Within DFT (r2SCAN), Hf3Ta2N5 (space group C2/m) (+1.2% biaxial strain in the (001) plane) is found to have a lattice parameter a of 10.73 Å, a unit-cell parameter b of 3.193 Å, a c-axis lattice parameter of 7.620 Å, a density ρ of 14.13 g/cc, a nearest-neighbor distance averaged over all atoms of 2.209 Å and a minimum first-shell distance around Ta of 2.214 Å.
Fr4ZnP2 (space group R-3m) (on the lattice of Fr4CdP2) was studied in DFT (r2SCAN), where its VRH shear modulus G equals 5.55 GPa, its isotropic Young's modulus in the Voigt–Reuss–Hill (VRH) scheme equals 14.22 GPa, its C11 equals 19.80 GPa, its C12 equals 8.87 GPa and its C13 equals 4.65 GPa.